First-principles data

Formula & Space group & Case & Method & Remark & Isotropic ⁶⁹Ga hyperfine coupling a [MHz] & Axial ⁶⁹Ga hyperfine coupling b (A∥ = a + 2b) [MHz] \\
\hline
InGaZnO4 & P2/m, no. 10 & missing In atom adjacent to a missing O atom, Ga and Zn ordered in rows, charge 0, spin 1/2, on the In site with 6 O at a mean 2.19 Å and the O site with 3 In and 1 Zn at a mean 2.12 Å, about Cs symmetry, nucleus: Ga with 5 O at 1.87 to 2.16 Å, 3.71 Å from the atom with the most spin, mean of 2 alike & PBEsol on HSE06 geometries & the isotropic part lacks core polarization & -8.83 & 0.22 \\